Crystal	Case	Functional	Remark	Cl 2p3/2 BE (vs. E_vac of the adsorbate-free surface, one-point calibration to experiment) [eV]
fluorinated monoclinic HfO2(-111) surface (18.3 F/nm²)	Cl atom (bonded to Al; one of 2 alike) of intact adsorbed AlCl3, coverage 0.76 per nm²	r²SCAN ΔSCF on r²SCAN+rVV10 geometries	its lab check passed, but had no case like this; the surface is metastable, as it has a lower form; a bond of the surface opens	205.72
bare, unpassivated (110) In0.5Ga0.5As	Cl atom (bonded to Ga of the surface) of reacted Si2Cl6 (split into Cl5Si2 (on As) and Cl (on Ga)), coverage 0.69 per nm²	PBEsol ΔSCF on r²SCAN+rVV10 geometries	its lab check passed, but had no case like this; the alloy is an ordered stand-in; other products may be lower	202.82